compound; method; remark; result
interstitial N2 molecule in 1:2:1 amorphous In-Ga-Zn oxide (ratio In:Ga:Zn); DD-PBE0; "a learned potential made the glass; not checked against measurements; a lower hop is often missed; one hop doesn't show how mobile it is"; standard deviation σ over sites neighbouring voids of the smallest energy barrier for N2 to reach another site in one jump in the 0 charge state 0.93 eV
an interstitial N2 molecule in amorphous InGaZnO4 of low density (5.24 g/cm³); DD-PBE0; "a learned potential made the glass; not checked against measurements; a lower hop is often missed; one hop doesn't show how mobile it is; the sites that gave a value needn't be typical"; standard deviation σ over sites neighbouring voids of the smallest energy barrier for N2 to reach another site in one jump in the 0 charge state 1.41 eV
(O2)_i in a-InGaO (In:Ga = 1:2); r2SCAN; "a learned potential made the glass; not checked against measurements; it may sooner change its charge at most sites; a lower hop is often missed; one hop doesn't show how mobile it is; the sites that gave a value needn't be typical"; standard deviation σ over sites neighbouring voids of the smallest energy barrier for O2 to reach another site in one jump in the 0 charge state 0.87 eV